Calculated properties

Formula  Space group  Theory  Remark  Maximum zone-center phonon frequency (no LO-TO splitting) [cm^-1]
rhombohedral Zn$_2$In$_3$GaO$_8$  R-3m  PET-OMAD-S (machine-learned potential)  without LO-TO splitting  603